Calculated properties

* gaseous MoO2(acac)2, name: bis(acetylacetonato)dioxomolybdenum: G0W0@ωB97X-D3(BJ)//ωB97X-D3(BJ) (remark: not checked against measurements) electron binding energy of occupied level 7, numbered downward from the highest with degenerate levels taken together 12.2 eV, electron binding energy of occupied level 8, numbered downward from the highest with degenerate levels taken together 12.7 eV, electron binding energy of occupied level 9, numbered downward from the highest with degenerate levels taken together 13.0 eV, electron binding energy of occupied level 10, numbered downward from the highest with degenerate levels taken together 13.0 eV, electron binding energy of occupied level 11, numbered downward from the highest with degenerate levels taken together 13.4 eV, electron binding energy of occupied level 12, numbered downward from the highest with degenerate levels taken together 13.9 eV
* zinc-blende GaAs, interstitial carbon atom, total magnetic moment 1 μB for q = +1 and 2 μB for q = 0, metastable configuration at q = +1: r2SCAN (remark: the spin is unsure; such energies were too low in their lab check) vertical PL energy, conduction band electron captured by the defect at q = +1 0.78 eV, vertical excitation energy from the VBM to the defect level, initial charge state +1 0.18 eV
* O interstitial defect in the vicinity of the orthorhombic Hf0.5Zr0.5O2(100)/a-SiO2 interface, 1.2 Å into amorphous SiO2 from interface 1, bonded to 1 O + 1 Si at charge +2 and to 1 Hf + 1 Si at charge -2: HSE06 (remark: one site in one model; not converged with the cell's size; this method missed its lab check) E(0/-2) − Ev, orthorhombic Hf0.5Zr0.5O2 2.35 eV, thermodynamic (0/-2) charge-state transition level below the CB minimum of orthorhombic-phase Hf0.5Zr0.5O2 3.22 eV, 0/-2 trap level above the valence band edge of amorphous SiO2 2.89 eV, trap level (0/-2) below EC of a-SiO2 4.59 eV
* Si–O bond rupture in Si(OH)3-OH on reaction with H3PO4 in aqueous medium, 4 added explicit waters, c(etchant) = 1 mol/L, along the associative path: r2SCAN-D4/SMD//B3LYP-D4 (remark: this method missed its lab check) complexation free energy at 25 °C (reactant complex minus separated reactants) 2.0 kJ mol⁻¹, Gibbs free energy of the first transition state (Si-O bond formation) relative to the separated reactants at 25 °C 58.5 kJ mol⁻¹, free-energy difference at 25 °C (first intermediate, an adduct, minus separated reactants) 49.6 kJ mol⁻¹, ΔG‡(TS2, H transfer) measured from the separated reactants at 25 °C 53.7 kJ mol⁻¹, ΔG of the second intermediate vs. separated reactants (adduct, 25 °C) 52.2 kJ mol⁻¹, G(INT3, adduct) − G(separated reactants) at 25 °C 43.6 kJ mol⁻¹
* β-Si3N4(0001) (NH2: 6.0 nm⁻², NH: 6.0 nm⁻²), band of the symmetric N-H stretch of NH2 bonded to Si (one mode per cell) at the reacting site after the step N-HfCl(NH2)2* + NH3 → N-Hf(NH2)3* + HCl (earlier: HfCl4 binds at N-H and loses Cl as HCl, then NH3 replaces the grafted group's Cl with NH2, releasing HCl (twice)), cell covering 1.5 square nanometres: rev-vdW-DF2 (remark: the product may have lower forms) avg. bond length (stretching bonds) 1.024 Å
* Ni3Si (Pm-3m), L1_2 phase, under uniaxial tensile stress along [111]: r2SCAN (remark: past the first instability in r2SCAN) interatomic distance of the most elongated Ni-Si neighbor pair at 25% strain in tension 2.848 Å, interatomic distance of the most elongated Ni-Si neighbor pair at 27.5% strain in tension 2.891 Å
* Ga substituting for W in amorphous W4N, average over sites: PBEsol on r2SCAN geometries (remark: not checked against measurements; a learned potential made the glass) E_sub (vs. bulk Ga and bulk W) -0.01 eV
* rutile cell of 16 TiO2 formula units in which 1 Mg and 1 W occupy Ti sites, lowest-energy configuration found, zero stress, Fmm2, ideal rutile axes a ≤ b: LDA (remark: the same calculation in r2SCAN+rVV10 missed its lab check; functionals disagree on how polar it is; undoped rutile TiO2 comes out much too soft) soft-mode wavenumber along a 66 cm-1, soft TO mode frequency for E ∥ b 66 cm-1, soft-mode frequency ωs in the c direction 74 cm-1, proportion of the ionic dielectric response along a arising from the soft phonon 0.11, relative weight of the soft mode in the phonon part of the permittivity (E ∥ b) 0.11, relative contribution of the soft mode to the lattice dielectric constant along c 0.31
* Al3Ir (P6_3/mmc), free-standing 0.95 nm diameter [2-1-10] nanowire, wire stoichiometry Al15Ir5, 20 atoms in the 1D unit cell: RPBE on rescaled r2SCAN geometries N(EF) 0.454 states/(eV atom)
* bare tetragonal W2N(001), of the β-Mo2N type, etch step *NH + HF(g) → F (on 1 W) + *NH-H (HF splitting its H-F bond; once the site has reacted with 1 HF), simulation cell with a 1.46 nm² cross-section parallel to the surface: r2SCAN+rVV10 (remark: the surface is metastable, as it has a lower form) zero-point energy contribution to the adsorption energy prior to reaction 0 eV, difference in zero-point vibrational energy between the product and the separated reactants 0.14 eV
* gaseous MnCp(CO)2(PH3)⁺, cation of: dicarbonyl(cyclopentadienyl)(phosphine)manganese: ωB97M-V//ωB97X-D3(BJ) spin multiplicity of the lowest electronic state 2
* an adlayer of Me-amd on Co/Si-terminated CoSi2(110), 1.62 nm² cell, Me-amd: N,N'-dimethylacetamidinate: RPBE//rev-vdW-DF2 (remark: not checked against measurements) Ē_f per adsorbate (θ = 0.6 nm⁻², zero of energy: CH4(g), NH3(g), H2(g)) 4.71 eV, Ē_f per adsorbate (θ = 1.2 nm⁻², zero of energy: CH4(g), NH3(g), H2(g)) 4.80 eV, Ē_f per adsorbate (θ = 1.9 nm⁻², zero of energy: CH4(g), NH3(g), H2(g)) 4.90 eV, Ē_f per adsorbate (θ = 2.5 nm⁻², zero of energy: CH4(g), NH3(g), H2(g)) 4.97 eV, Ē_f per adsorbate (θ = 3.1 nm⁻², zero of energy: CH4(g), NH3(g), H2(g)) 5.46 eV, Ē_f per adsorbate (θ = 3.7 nm⁻², zero of energy: CH4(g), NH3(g), H2(g)) 5.93 eV
* m-ZrO2, germanium-germanium pair (Ge_Zr–Ge_Zr), charge +1, spin 1/2, about Ci symmetry, nucleus: Zr with 7 O at 2.05 to 2.30 Å, 4.52 Å from the atom with the most spin, mean of 2 alike: r2SCAN on HSE06 geometries (remark: the isotropic part is numerically unsure by about 3 MHz; the isotropic part lacks core polarization; in a test radical the isotropic part was over 25% off the all-electron value) ⁹¹Zr isotropic hyperfine coupling constant -0.71 MHz
* hydroxylated α-Al2O3(1-102), with 4.1 terminal OH and 4.1 bridging OH per nm², recoil ejection of Al(OH) from the surface, kick along the outward normal to the group Al(OH) as a whole, which has 5 Al-O bonds to the surface and whose Al lies 2.26 Å below the highest atom, 1.22 nm² cell at 0 K: HSE06 on r2SCAN geometries (remark: not checked against measurements) single-point removal energy of neutral Al(OH) with no geometry optimization 12.54 eV
* reaction Mo(N(CH3)2)4* → Mo(CH3NCH2)(N(CH3)2)3* + H* on Si-terminated tetragonal MoSi2(112) precovered with 4.8 CH3 per nm², 1.65 nm² of surface per periodic cell: r2SCAN+rVV10//rev-vdW-DF2 (remark: the same calculation in rev-vdW-DF2 missed its lab check on clean surfaces' barriers; the barrier may be too high, as the path starts above the reactants' lowest state) activation energy from the adsorbed reactant 2.02 eV, ETS − E(gas-phase reactant) 1.15 eV
* SiMe3Cl adsorbed on GaN(0001), with H on three in four of the top Ga atoms, adsorbed without dissociation, 0.95/nm²: r2SCAN+rVV10 (remark: the slab has an unscreened polarization field; at best metastable, as a reacted form is lower in r2SCAN+rVV10; a bond of the surface opens) energy cost of deforming the surface to its adsorbed geometry 0.29 eV, adsorbate distortion energy 0.08 eV, adsorbate-surface interaction energy E_int at the adsorbed geometry -1.41 eV, nonlocal dispersion contribution to the adsorption energy -0.45 eV
* amorphous ternary oxide containing gallium and zinc in a mole ratio of 1 to 5, Zn atom (bonded to 4 O; 3.79 Å from the defect) at an O vacancy (charge 0; the missing O was bonded to 4 Zn; nearest metals Zn at 1.6 Å, Zn at 1.7 Å, Zn at 1.7 Å, Zn at 2.0 Å and Zn at 3.1 Å): r2SCAN (remark: such values missed their lab check; a learned potential made the glass; the sign means little, as η is near 1) nuclear quadrupole coupling constant C_Q of ⁶⁷Zn 19.2 MHz, EFG tensor asymmetry 0.94
* monoclinic HfO2 (P2_1/c), lanthanum-zirconium pair (La_Hf–Zr_Hf), charge 0, spin 1/2, about C1 symmetry, nucleus: O with 1 O at 2.09 Å and 4 Hf at 2.19 to 2.46 Å, 2.09 Å from the atom with the most spin: HSE06 a_iso(¹⁷O) -75.9 MHz, ¹⁷O dipolar hyperfine coupling T (A∥ = a_iso + 2T) -73.3 MHz, oxygen-17 quadrupole coupling constant (QCC) -7.10 MHz, asymmetry parameter of the electric-field-gradient (EFG) tensor 0.06, N↑ − N↓ in the atom's Voronoi cell 0.450 electrons, s-projected spin magnetization within the atom's PAW sphere 0.012 electrons
* Si(110) with one H on each top Si atom, etch step (*Si)(*SiH)2SiBr + Br(g) → (*SiH)2SiBr2 + *Si• (Br• breaking the Si-Si back bond), simulation cell with a 1.25 nm² cross-section parallel to the surface: HSE06-D3(BJ)//r2SCAN+rVV10 with a ωB97M-V cluster correction (remark: r2SCAN+rVV10 missed its lab check on barriers; a barrierless path may exist; a lower path may exist; semilocal DFT tends to lower or remove radicals' barriers; the etchant has already bound at the start; the saddle covers only part of the step; the saddle may be that of another motion) reverse activation energy 0.96 eV
* θ-phase TaN(0001) with one monolayer of NH occupying the lattice sites of the next N layer, reaction N-H* + Hf(NMe2)4 → N-Hf(NMe2)3* + HNMe2 (first ligand exchange), cell cross-section 0.89 nm² parallel to the surface: r2SCAN+rVV10 (remark: not checked against measurements; its electronic state is in doubt) precursor-state adsorption energy before reaction (negative = bound) -1.03 eV, reaction energy with both reactants and products at infinite separation -1.29 eV, energy of the separated products relative to the separated reactants, at the best site found -1.43 eV, ΔE_rxn from the separated reactants to the adsorbed products, prior to desorption -1.06 eV
* PtAl2 (Fm-3m), fluorite structure, hydrostatically stretched to 2 GPa tension then sheared on (001) along [110], all other stresses relaxed, zero strain and stress at the stretched state: RPBE (remark: past the first instability in r2SCAN) true shear stress τ at γ = 14% 5.60 GPa, true shear stress τ at γ = 17.5% 6.56 GPa, true shear stress τ at γ = 21% 7.12 GPa, true shear stress τ at γ = 24.5% 7.83 GPa, true shear stress τ at γ = 28% 8.61 GPa, true shear stress τ at γ = 31.5% 9.41 GPa
* near-interface V_Ga for SiO2 on polar-face Al0.25Ga0.75N, depth 3.2 Å into Al0.25Ga0.75N from interface 1 (metal-face Al0.25Ga0.75N(0001)/SiO2 interface), bonded to 4 N: TASK (remark: one site in one model; not converged with the cell's size; the same calculation in HSE06 missed its lab check) effective correlation energy U_eff at charge state -2 0.74 eV
* transition state of the gas-phase reaction CoCp(CO)2 + Si(OCH3)(OSiH3)3 → Co(CH3O)(CO)2 + Si(OSiH3)3(cyclo[CHCHCHCHCH]), triplet path, step 1 of 2; second reactant: a molecular model of a methoxy group; surface modeled: silica: ωB97X-D3(BJ) r(Co–C) of the scissile bond 2.13 Å, Co-C MBO (bond broken on reaction) 0.82, r(Si–O) of the scissile bond 1.74 Å, Si-O MBO (bond broken on reaction) 0.78, d(Co–O) for the bond formed by the reaction 2.06 Å, Mayer bond order of the Co–O bond formed in the reaction 0.27
* the transition state of the gas-phase protolysis SiH(CH3)(OCH3)2 + CH3OH → SiH(OCH3)3 + CH4, singlet path: ωB97X-D3(BJ) r(Si–C) for the bond being broken 2.13 Å, Mayer bond order for the Si-C bond being cleaved 0.72, r(H–O) for the bond being broken 1.16 Å, Mayer bond order for the H-O bond being cleaved 0.49, length of the forming Si–O bond 1.84 Å, forming-bond Si-O Mayer BO 0.67